r2SCAN+rVV10 shifted to the HSE06 gap run on C10H12F6NO2P [P-1, triclinic] finished: static refractive index n(0) = 1.70, high-frequency relative permittivity = 2.90, optical constant n at 589 nm = 1.77, optical birefringence (λ → ∞) = 0.412, birefringence value (Δn) at λ = 589 nm = 0.494, Abbe number = 11
r2SCAN+U+rVV10 shifted to the HSE06 gap run on PuInMnCl6 [P-31c, trigonal] finished: static refractive index n(0) = 1.78, high-frequency relative permittivity = 3.18, optical constant n at 589 nm = 1.82, optical birefringence (λ → ∞) = 0.022, birefringence value (Δn) at λ = 589 nm = 0.023, Abbe number = 32
r2SCAN+rVV10 shifted to the HSE06 gap run on Bi2TlMg2Rb [P4mm, tetragonal] finished: static refractive index n(0) = 3.72, high-frequency relative permittivity = 13.9, optical constant n at 589 nm = 4.82, optical birefringence (λ → ∞) = 0.333, birefringence value (Δn) at λ = 589 nm = 1.243, threshold energy for direct absorption of 1 per micrometer = 1.15 eV
r2SCAN+rVV10 shifted to the HSE06 gap run on Al2TlLiBr8 [P-3, trigonal] finished: static refractive index n(0) = 1.87, high-frequency relative permittivity = 3.49, optical constant n at 589 nm = 1.91, optical birefringence (λ → ∞) = 0.010, birefringence value (Δn) at λ = 589 nm = 0.011, Abbe number = 31
r2SCAN+rVV10 shifted to the HSE06 gap run on PbTe2 [Pnnm] finished: static refractive index n(0) = 3.78, high-frequency relative permittivity = 14.3, optical constant n at 589 nm = 3.71, optical birefringence (λ → ∞) = 0.996, birefringence value (Δn) at λ = 589 nm = 1.024, threshold energy for direct absorption of 1 per micrometer = 0.92 eV
r2SCAN+rVV10 shifted to the HSE06 gap run on ZrHfSe6 [Pm, monoclinic] finished: static refractive index n(0) = 3.09, high-frequency relative permittivity = 9.56, optical constant n at 589 nm = 3.76, optical birefringence (λ → ∞) = 0.671, birefringence value (Δn) at λ = 589 nm = 0.979, threshold energy for direct absorption of 1 per micrometer = 1.60 eV
r2SCAN+rVV10 shifted to the HSE06 gap run on AgLaSe2 [R-3m, rhombohedral] finished: static refractive index n(0) = 2.77, high-frequency relative permittivity = 7.65, optical constant n at 589 nm = 3.04, optical birefringence (λ → ∞) = 0.171, birefringence value (Δn) at λ = 589 nm = 0.231, Abbe number = 7.4
r2SCAN shifted to the HSE06 gap run on TaTi2La3O11 [Pmc21, orthorhombic] finished: static refractive index n(0) = 2.14, high-frequency relative permittivity = 4.59, optical constant n at 589 nm = 2.20, optical birefringence (λ → ∞) = 0.021, birefringence value (Δn) at λ = 589 nm = 0.026, Abbe number = 30
r2SCAN+rVV10 shifted to the HSE06 gap run on Na2CeGeSe4 [P2/m] finished: static refractive index n(0) = 2.93, high-frequency relative permittivity = 8.57, optical constant n at 589 nm = 3.20, optical birefringence (λ → ∞) = 0.541, birefringence value (Δn) at λ = 589 nm = 0.550, threshold energy for direct absorption of 1 per micrometer = 1.12 eV
r2SCAN+U shifted to the HSE06 gap run on FeScO3 [Pnma] finished: static refractive index n(0) = 2.24, high-frequency relative permittivity = 5.04, optical constant n at 589 nm = 2.34, optical birefringence (λ → ∞) = 0.093, birefringence value (Δn) at λ = 589 nm = 0.110, Abbe number = 18
r2SCAN shifted to the HSE06 gap run on GdVO8Se2 [P21/m, monoclinic] finished: static refractive index n(0) = 2.15, high-frequency relative permittivity = 4.61, optical constant n at 589 nm = 2.27, optical birefringence (λ → ∞) = 0.272, birefringence value (Δn) at λ = 589 nm = 0.406, Abbe number = 9.2
r2SCAN+rVV10 shifted to the HSE06 gap run on C15H16N4O [P-1, triclinic] finished: static refractive index n(0) = 1.79, high-frequency relative permittivity = 3.20, optical constant n at 589 nm = 1.85, optical birefringence (λ → ∞) = 0.416, birefringence value (Δn) at λ = 589 nm = 0.486, Abbe number = 18
r2SCAN+rVV10 shifted to the HSE06 gap run on Hg7P4Br6 [P21/c] finished: static refractive index n(0) = 2.64, high-frequency relative permittivity = 6.97, optical constant n at 589 nm = 2.90, optical birefringence (λ → ∞) = 0.089, birefringence value (Δn) at λ = 589 nm = 0.147, threshold energy for direct absorption of 1 per micrometer = 2.68 eV
r2SCAN shifted to the HSE06 gap run on Pd3K8H8 [C2/m, monoclinic] finished: static refractive index n(0) = 2.11, high-frequency relative permittivity = 4.46, optical constant n at 589 nm = 2.51, optical birefringence (λ → ∞) = 0.179, birefringence value (Δn) at λ = 589 nm = 0.324, threshold energy for direct absorption of 1 per micrometer = 1.54 eV
r2SCAN shifted to the HSE06 gap run on Rb2SnO6H6 [R-3, rhombohedral] finished: static refractive index n(0) = 1.60, high-frequency relative permittivity = 2.56, optical constant n at 589 nm = 1.61, optical birefringence (λ → ∞) = 0.006, birefringence value (Δn) at λ = 589 nm = 0.006, Abbe number = 60
r2SCAN shifted to the HSE06 gap run on RhCa2Rb3O6 [C2/m, monoclinic] finished: static refractive index n(0) = 2.27, high-frequency relative permittivity = 5.15, optical birefringence (λ → ∞) = 0.260, birefringence value (Δn) at λ = 589 nm = 1.783, threshold energy for direct absorption of 1 per micrometer = 1.72 eV, calculated absorption onset energy minus bandgap = 0.07 eV
r2SCAN shifted to the HSE06 gap run on Cu10MgO2(PO4)6 [P-1] finished: static refractive index n(0) = 1.81, high-frequency relative permittivity = 3.29, optical constant n at 589 nm = 1.86, optical birefringence (λ → ∞) = 0.130, birefringence value (Δn) at λ = 589 nm = 0.147, Abbe number = 21
r2SCAN shifted to the HSE06 gap run on YTh3O8 [C2/m] finished: static refractive index n(0) = 2.23, high-frequency relative permittivity = 4.96, optical constant n at 589 nm = 2.93, optical birefringence (λ → ∞) = 0.468, birefringence value (Δn) at λ = 589 nm = 1.704, threshold energy for direct absorption of 1 per micrometer = 2.05 eV
r2SCAN+rVV10 shifted to the HSE06 gap run on Sn2PbRb2S4 [C2/m, monoclinic] finished: static refractive index n(0) = 2.79, high-frequency relative permittivity = 7.79, optical constant n at 589 nm = 3.23, optical birefringence (λ → ∞) = 0.625, birefringence value (Δn) at λ = 589 nm = 1.432, threshold energy for direct absorption of 1 per micrometer = 1.41 eV
r2SCAN shifted to the HSE06 gap run on Hf3CaRb2O8 [R3m, rhombohedral] finished: static refractive index n(0) = 1.77, high-frequency relative permittivity = 3.13, optical constant n at 589 nm = 1.79, optical birefringence (λ → ∞) = 0.116, birefringence value (Δn) at λ = 589 nm = 0.124, Abbe number = 42
r2SCAN+U shifted to the HSE06 gap run on BaSrMnO4 [I4mm] finished: static refractive index n(0) = 2.27, high-frequency relative permittivity = 5.17, optical constant n at 589 nm = 2.55, optical birefringence (λ → ∞) = 0.029, birefringence value (Δn) at λ = 589 nm = 0.246, threshold energy for direct absorption of 1 per micrometer = 2.19 eV
r2SCAN shifted to the HSE06 gap run on BaC2O2N2 [R-3c, rhombohedral] finished: static refractive index n(0) = 1.78, high-frequency relative permittivity = 3.15, optical constant n at 589 nm = 1.81, optical birefringence (λ → ∞) = 0.286, birefringence value (Δn) at λ = 589 nm = 0.310, Abbe number = 37
r2SCAN shifted to the HSE06 gap run on NaBiCd2O4 [I-4m2] finished: static refractive index n(0) = 2.53, high-frequency relative permittivity = 6.39, optical constant n at 589 nm = 2.83, optical birefringence (λ → ∞) = 0.075, birefringence value (Δn) at λ = 589 nm = 0.221, threshold energy for direct absorption of 1 per micrometer = 1.49 eV
r2SCAN+U shifted to the HSE06 gap run on MoSrLiF6 [P312, trigonal] finished: static refractive index n(0) = 1.51, high-frequency relative permittivity = 2.28, optical constant n at 589 nm = 1.52, optical birefringence (λ → ∞) = 0.004, birefringence value (Δn) at λ = 589 nm = 0.005, Abbe number = 68
r2SCAN+rVV10 shifted to the HSE06 gap run on Pm2CeRb3S6 [C2/m, monoclinic] finished: static refractive index n(0) = 2.00, high-frequency relative permittivity = 4.00, optical constant n at 589 nm = 2.05, optical birefringence (λ → ∞) = 0.085, birefringence value (Δn) at λ = 589 nm = 0.098, Abbe number = 25
r2SCAN+rVV10 shifted to the HSE06 gap run on InKBrCl [P4mm, tetragonal] finished: static refractive index n(0) = 2.08, high-frequency relative permittivity = 4.32, optical constant n at 589 nm = 2.39, optical birefringence (λ → ∞) = 0.161, birefringence value (Δn) at λ = 589 nm = 0.411, threshold energy for direct absorption of 1 per micrometer = 2.08 eV
r2SCAN+rVV10 shifted to the HSE06 gap run on K2NaCaCl5 [Cmc21] finished: static refractive index n(0) = 1.60, high-frequency relative permittivity = 2.56, optical constant n at 589 nm = 1.62, optical birefringence (λ → ∞) = 0.013, birefringence value (Δn) at λ = 589 nm = 0.014, Abbe number = 48
r2SCAN shifted to the HSE06 gap run on Cu3P8S6Cl3 [Pnma, orthorhombic] finished: static refractive index n(0) = 2.33, high-frequency relative permittivity = 5.41, optical constant n at 589 nm = 2.46, optical birefringence (λ → ∞) = 0.259, birefringence value (Δn) at λ = 589 nm = 0.325, Abbe number = 12
r2SCAN+rVV10 shifted to the HSE06 gap run on Sn2TlCsF6 [Amm2, orthorhombic] finished: static refractive index n(0) = 1.82, high-frequency relative permittivity = 3.29, optical constant n at 589 nm = 1.87, optical birefringence (λ → ∞) = 0.069, birefringence value (Δn) at λ = 589 nm = 0.086, Abbe number = 19
r2SCAN+U+rVV10 shifted to the HSE06 gap run on KGe2VCl8 [P-1, triclinic] finished: static refractive index n(0) = 1.95, high-frequency relative permittivity = 3.82, optical constant n at 589 nm = 2.04, optical birefringence (λ → ∞) = 0.098, birefringence value (Δn) at λ = 589 nm = 0.170, threshold energy for direct absorption of 1 per micrometer = 2.59 eV
r2SCAN+rVV10 shifted to the HSE06 gap run on RbHCl2 [R-3m] finished: static refractive index n(0) = 1.48, high-frequency relative permittivity = 2.19, optical constant n at 589 nm = 1.49, optical birefringence (λ → ∞) = 0.159, birefringence value (Δn) at λ = 589 nm = 0.170, Abbe number = 47
r2SCAN+rVV10 shifted to the HSE06 gap run on AlGaIn2Se6 [C2/c, monoclinic] finished: static refractive index n(0) = 2.71, high-frequency relative permittivity = 7.34, optical constant n at 589 nm = 3.11, optical birefringence (λ → ∞) = 0.054, birefringence value (Δn) at λ = 589 nm = 0.152, threshold energy for direct absorption of 1 per micrometer = 1.94 eV